First-principles data

With r2SCAN+rVV10, we obtain for a neutral oxygen vacancy (site 2 of 3) in Ba<sub>3</sub>Zr<sub>2</sub>O<sub>7</sub> (I4/mmm) (24-atom simulation cell) a largest atomic spin magnetic moment of 0.000 μB.

With HSE06+D3(BJ), we obtain for a germanium atom occupying an aluminum lattice site (site 2 of 2) in Al<sub>2</sub>B<sub>3</sub>N<sub>5</sub> (R3m) (site fraction 1/8) (remark: doubtful: the pseudopotential, basis or grid may have caused an error) a largest atomic spin magnetic moment of 0.021 μB.